Computed values

Ag₃FeF₈ [P1] by PBEsol+U (remark: signs depend on the cell's orientation) -> piezoelectric stress coefficient (e21) 0.02 C/m², piezoelectric stress coefficient (e22) -0.11 C/m², piezoelectric stress coefficient (e23) 0.01 C/m², piezoelectric stress coefficient (e24) -0.06 C/m², piezoelectric stress coefficient (e25) 0.05 C/m², piezoelectric stress coefficient (e26) -0.02 C/m²
RuSi₄P₄ [P1] by r2SCAN meta-GGA (remark: signs depend on the cell's orientation) -> electrons' part of the Pockels coefficient (r22) 0.45 pm/V, electrons' part of the Pockels coefficient (r11) 0.39 pm/V, electrons' part of the Pockels coefficient (r32) 0.08 pm/V, electrons' part of the Pockels coefficient (r12) 0.06 pm/V, electrons' part of the Pockels coefficient (r33) 0.17 pm/V, electrons' part of the Pockels coefficient (r23) 0.20 pm/V
Ca₂BN₂H [Pnma], free holes by HSE06 + SOC -> highest power factor over relaxation time (300 K) 12 ×10¹⁰ W/(m K² s), highest power factor over relaxation time (600 K) 26 ×10¹⁰ W/(m K² s), highest power factor over relaxation time (900 K) 35 ×10¹⁰ W/(m K² s)
TaS2 [R-3m] by r2SCAN+rVV10 -> nearest neighbours (Ta–S) 2.47 Å
Th3P4-type Th₃As₄ by HSE06 hybrid DFT -> electronic permittivity 19.5, refractive index 4.41, birefringence 0.000, reflectance below the gap 0.397, electronic polarisability 35.8 Å³ per formula unit
La6Sb4O12Se3 [Fd-3m], at 300 K by r2SCAN meta-GGA -> cubic forces at classical thermal displacements percent of harmonic 16, four phonon percent of heat carrying phonons scattering 13, tunnelling percent of conductivity 29
La(CN2)F [P21/m] by r2SCAN meta-GGA -> highest phonon frequency 2183 cm-1, highest longitudinal phonon frequency at gamma 2183 cm-1, mean phonon frequency 478 cm-1, Debye temperature of the mean phonon frequency 917 K, widest phonon gap 689 cm-1, zero point energy 88.9 meV/atom
BaSrAg₂Se₂F₂ [P4mm], 300 K by r2SCAN meta-GGA -> lattice thermal conductivity 0.95 W/(m K), isotopically pure lattice thermal conductivity 0.96 W/(m K), lattice thermal conductivity in 100 nm grains 0.85 W/(m K), lattice thermal diffusivity 0.51 mm²/s, isochoric heat capacity 1.86 MJ/(m³ K), heat capacity weighted anharmonic linewidth percent of frequency 7.2
CrTi₂F₉ [C2] by r2SCAN+U -> nearest neighbours (Cr–F) 1.89 Å, nearest neighbours (Ti–F) 1.91 Å
Ba2MgGa2As4 [C2/m] by r2SCAN+rVV10 -> mean phonon frequency 134 cm-1, Debye temperature of the mean phonon frequency 258 K, widest phonon gap 8 cm-1, zero point energy 25.0 meV/atom, isochoric specific heat at 298 K 0.292 J/(g K)
AgBO2 [C2/c], holes by r2SCAN + SOC -> Seebeck coefficient at 300 K (doping 1e+18 per cm³) 654 μV/K, Seebeck coefficient at 300 K (doping 1e+19 per cm³) 456 μV/K, Seebeck coefficient at 300 K (doping 1e+20 per cm³) 262 μV/K, Seebeck coefficient at 300 K (doping 1e+21 per cm³) 101 μV/K
K₃PO₄ [Pnma] by r2SCAN meta-GGA -> highest polar longitudinal frequency 1071 cm-1
Sn₅SeS₄ [C2/m], free holes by HSE06 + SOC -> highest power factor over relaxation time (with a coefficient of at least 100 microvolt per K, 600 K) 25 ×10¹⁰ W/(m K² s), highest power factor over relaxation time (with a coefficient of at least 100 microvolt per K, 900 K) 52 ×10¹⁰ W/(m K² s)
YbAuSb [P6₃mc] by r2SCAN + SOC (remark: The undoped crystal's own electrons and holes change the coefficient by 10 μV/K or more up to 10²¹ per cm³ at 300 K, up to 10²¹ at 600 K and up to 10²¹ at 900 K, and the second set's often at heavier doping and lower temperature too. Those values, of which some even have their sign reversed, hang on the overlap, and on giving electrons and holes the same relaxation time. r2SCAN can close a real gap) -> undoped Seebeck coefficient with scattering by density of states (300 K) -37 μV/K, undoped Seebeck coefficient with scattering by density of states (600 K) -71 μV/K, undoped Seebeck coefficient with scattering by density of states (900 K) -72 μV/K
K₃OCl [Pnma] by r2SCAN+rVV10 -> mean phonon frequency (K) 115 cm-1, mean phonon frequency (O) 265 cm-1, mean phonon frequency (Cl) 103 cm-1
SrSnSiO₅ [C2/c], 300 K by r2SCAN meta-GGA -> frequency below which heat is carried (50%) 82 cm-1, frequency below which heat is carried (90%) 274 cm-1